Formula	Space group	System	Functional	Remark	Surface energy [J/m2]	observed
SrIn2As2(11-20) surface	#194	8.6 Å slab	DFT (PBEsol)	doubtful: it includes the strain energy of another functional's geometry	0.69	-
FePtNi2	Pmmm	(110) surface, 4.2 Å film	DFT (PBE)	-	1.70	-
MgCuSe2(100) surface	#31	8.0 Å slab	DFT (LDA)	doubtful: it includes the strain energy of another functional's geometry	0.47	-
ordered Ga0.6Al0.4P0.8As0.2(11-20) surface	#160	3.9 Å slab	SevenNet-l3i5 (machine-learned potential)	-	0.62	-
ordered W0.5Mo0.5(001) surface	#74	8.9 Å slab	DFT (PBEsol)	-	3.37	-
PdSe2(100) surface	#205	9.3 Å slab	DFT (PBE)	-	0.20	-
rock-salt CaO(110) surface	-	10.2 Å slab	DFT (r2SCAN)	doubtful: it includes the strain energy of another functional's geometry	1.68	CaO (Fm-3m): mean surface energy 1.31 J/m² (heat of solution)
TiNiSi(110) surface	#216	5.9 Å slab	DFT (PBE)	-	2.35	-
AlB2P3(11-20) surface	#156	5.1 Å slab	DFT (PBE)	-	1.02	-
Cs2RbI3(110) surface	#139	11.3 Å slab	PBE+D3	doubtful: it includes the strain energy of another functional's geometry	0.14	-
Au2In3Sn	R-3m	(10-11) surface, 12.0 Å film	SevenNet-l3i5 (machine-learned potential)	-	0.40	-
matlockite PbFCl(100) surface	#129	8.0 Å slab	DFT (PBE)	-	0.24	-
CuIn2PS2(100) surface	#119	4.0 Å slab	PBE+D3(BJ)	-	0.64	-
ordered Mg0.5Cd0.5Se(100) surface	#31	8.5 Å slab	PET-OMat-S (machine-learned potential)	-	0.35	-
thortveitite-type In2Ge2O7(110) surface	#12	10.6 Å slab	SevenNet-0 (machine-learned potential)	-	0.73	-
ordered InP0.4As0.2Sb0.4(11-20) surface	#160	8.7 Å slab	DFT (PBEsol)	-	0.45	-
NbWO4	Cmmm	(010) surface, 10.7 Å film	PET-OMAD-S (machine-learned potential)	-	1.37	-
AgPt3Au2(100) surface	#5	9.3 Å slab	EAM (force field)	-	1.37	-
MnP-type PdSi(010) surface	#62	5.2 Å slab	rev-vdW-DF2	doubtful: it includes the strain energy of another functional's geometry	1.59	-
Y2O3(0001) surface	#167	10.0 Å slab	PET-OMat-S (machine-learned potential)	-	1.32	Y2O3 (cubic, Ia-3): mean surface energy 1.66 J/m² (surface enthalpy)
FeNiB2(010) surface	#38	8.6 Å slab	PET-OMat-S (machine-learned potential)	-	2.84	-
FeB-type TiSi(100) surface	-	9.8 Å slab	DFT (PBE)	-	2.32	-
PtNiAl3(11-20) surface	#156	6.2 Å slab	DFT (PBEsol)	doubtful: it includes the strain energy of another functional's geometry	1.83	-
delta′-Ti2N(100) surface	#141	6.2 Å slab	DFT (PBEsol)	-	2.08	-